{"compound": "copper monotelluride", "space_group": "P3̄m1", "method": "r2SCAN+rVV10", "shear modulus [GPa]": 12, "Young's modulus (Y) [GPa]": 33}
{"compound": "V₃P", "space_group": "P4₂/n", "method": "r²SCAN", "shear modulus [GPa]": 99, "Young's modulus (Y) [GPa]": 257}